Calculated properties

At the r²SCAN level, Al replacing Zn (site 1 of 2) in ordered Cd₀.₂Hg₀.₄Zn₀.₄Se [Cm] (substituted fraction x = 1/6) shows a lattice constant a of 7.296 Å, a lattice constant b of 4.217 Å, a lattice constant c of 17.66 Å, a mean distance from the doped site to its 4 nearest neighbours of 2.463 Å and a change in volume per atom of 1.269 %. According to LDA, Si replacing As in Ca₃AsP₂ [P6̄2m] (substituted fraction x = 1/6) (remark: doubtful: it includes the strain energy of another functional's geometry) has a substitution energy of 1.86 eV. At the r²SCAN level, CaMg₈Y₃ [P3m1] shows a lattice constant a of 6.091 Å and a lattice constant c of 9.913 Å. According to vdW-DF3-opt1, rhombohedral AlF₃ has a computed widest gap near the Fermi level of 8.011 eV and a computed gap between filled and empty levels of 8.011 eV. Experimentally, it has a band gap of 11.0 eV (approximate value). At the PBEsol level, Cd substituting for In in UNi4In [F-43m] (1 in 4) shows a lattice constant a of 6.913 Å, a mean distance from the doped site to its 16 nearest neighbours of 2.890 Å and a change in volume per atom of -0.387 %. According to r²SCAN, a neutral Zn vacancy (site 2 of 3) in LaHf2Zn9 [R-3m] (36-atom cell) has a density of states within about 0.4 eV of the Fermi level of 0.653 states/eV per atom. According to PBEsol, an YZrB₄(112̄0) slab [P6/mmm] (slab thickness = 8.0 Å) has a work function of 3.39 eV. According to HISS, the (11-20) surface of CoPt2O6 [P-31m] (10.2 Å film) (remark: doubtful: it includes the strain energy of another functional's geometry) has a surface energy of 1.38 J/m2.